Calculated properties

monoclinic HfO2, barium substitutional on hafnium next to a tungsten substitutional on hafnium, in its lowest form at each charge | DD-r²SCAN (remark: the supercell may bias an open shell's anisotropy; not checked against measurements) | lowest of the three principal elastic dipole components, charge -1, Fermi level pinned to the VBM (positive = lattice dilation) 16.9 eV | elastic dipole tensor, middle principal component, q = -1, EF at VBM, positive if the defect expands the lattice 23.8 eV | maximum eigenvalue of the elastic dipole tensor Pij for q = -1 and EF = E_VBM (positive = expansive) 41.9 eV
N2O(ads) → N2(ads) + O(ads) on Mo(110) at a PhEt precoverage of 1.7 nm⁻², 1.75 nm² cell, PhEt: ethylbenzene | harmonic transition-state theory on optB88-vdW//rev-vdW-DF2 (remark: the same calculation in rev-vdW-DF2 missed its lab check on clean surfaces' barriers; it may split as it lands; the layer rearranges into a higher form than its reference, and a lower one may exist; the search may have missed a lower arrangement of the layer; no saddle was found on the path) | log10(kf/s⁻¹) at 200 °C 11.6 | log10(kf/s⁻¹) at 300 °C 12.0 | log10(kf/s⁻¹) at 400 °C 12.2